Calculated properties

r²SCAN run on InGaZnO4 (amorphous), Ga atom (bonded to 4 O; 2.75 Å from the defect) at an O vacancy (charge +2; the missing O was bonded to 2 In, 1 Ga and 1 Zn; nearest metals Zn at 2.5 Å, In at 2.5 Å, Ga at 2.7 Å, In at 2.8 Å and Zn at 3.1 Å) (remark: such values missed their lab check; a learned potential made the glass) finished: ⁷¹Ga QCC (C_Q) = -15.0 MHz, EFG tensor asymmetry = 0.74
r²SCAN run on amorphous oxide of Ga and Zn in the atomic ratio 1:1, Ga atom (bonded to 4 O; 3.19 Å from the defect) at an O vacancy holding one H (charge +1; as H on metal; the missing O was bonded to 2 Ga and 2 Zn; nearest metals Zn at 1.6 Å, Zn at 1.9 Å, Ga at 3.1 Å, Zn at 3.1 Å and Ga at 3.2 Å) (remark: such values missed their lab check; a learned potential made the glass; includes a lasting rearrangement of the glass) finished: ⁷¹Ga QCC (C_Q) = 20.4 MHz, EFG tensor asymmetry = 0.46
LAK on r2SCAN geometries run on amorphous indium gallium zinc oxide with an atomic ratio of In:Ga:Zn = 4:1:1, Ga atom (bonded to 4 O; to 5 O without the defect; 2.98 Å from the defect) at interstitial H (charge -1; as a hydroxyl; nearest metals Zn at 2.5 Å, In at 2.8 Å, In at 2.8 Å, Ga at 3.0 Å and Ga at 3.1 Å) (remark: such values missed their lab check; a learned potential made the glass; it may ionize in a larger cell; metals trap two of the electrons, and in HSE06 such forms are almost never as stable as charge +1) finished: ⁷¹Ga QCC (C_Q) = 22.2 MHz
r2SCAN with semicore states run on amorphous In-Ga oxide (In:Ga = 1:5), Ga atom (bonded to 6 O at 1.85 to 2.10 Å), defect-free, quenched sample 1 (remark: such values missed their lab check; a learned potential made the glass) finished: ⁷¹Ga QCC (C_Q) = -20.2 MHz
LAK on r2SCAN geometries run on Ga2O3 (amorphous), Ga atom (bonded to 4 O; 2.60 Å from the defect) at an O vacancy (charge +2; the missing O was bonded to 3 Ga; nearest metals Ga at 2.4 Å, Ga at 2.5 Å, Ga at 2.6 Å, Ga at 3.5 Å and Ga at 3.5 Å) (remark: such values missed their lab check; a learned potential made the glass; includes a lasting rearrangement of the glass) finished: ⁷¹Ga QCC (C_Q) = 15.0 MHz
r²SCAN run on amorphous In-Ga-Zn oxide (In:Ga:Zn = 1:1:2), Ga atom (bonded to 5 O; to 4 O without the defect; 3.80 Å from the defect) at an O vacancy (charge 0; the missing O was bonded to 2 Ga and 1 Zn; nearest metals Ga at 1.5 Å, Ga at 1.8 Å, Ga at 3.2 Å, Zn at 3.3 Å and Zn at 3.4 Å) (remark: such values missed their lab check; a learned potential made the glass; includes a lasting rearrangement of the glass) finished: ⁷¹Ga QCC (C_Q) = 12.9 MHz, EFG tensor asymmetry = 0.38
LAK on r2SCAN geometries run on amorphous indium gallium zinc oxide with an atomic ratio of In:Ga:Zn = 4:2:3, Ga atom (bonded to 4 O; 2.91 Å from the defect) at an O vacancy holding one H (charge +1; as H on metal; the missing O was bonded to 1 In, 1 Ga and 2 Zn; nearest metals Zn at 1.8 Å, Zn at 2.1 Å, In at 2.5 Å, Ga at 2.9 Å and Zn at 3.4 Å) (remark: such values missed their lab check; a learned potential made the glass) finished: ⁷¹Ga QCC (C_Q) = 19.5 MHz
r²SCAN run on amorphous indium gallium zinc oxide with an atomic ratio of In:Ga:Zn = 1:4:1, Ga atom (bonded to 5 O; 2.67 Å from the defect) at interstitial H (charge -1; as a hydroxyl; nearest metals Ga at 2.4 Å, Ga at 2.5 Å, In at 2.6 Å, Ga at 2.7 Å and In at 2.9 Å) (remark: such values missed their lab check; a learned potential made the glass; metals trap two of the electrons, and in HSE06 such forms are almost never as stable as charge +1; includes a lasting rearrangement of the glass) finished: ⁷¹Ga QCC (C_Q) = 24.2 MHz, EFG tensor asymmetry = 0.84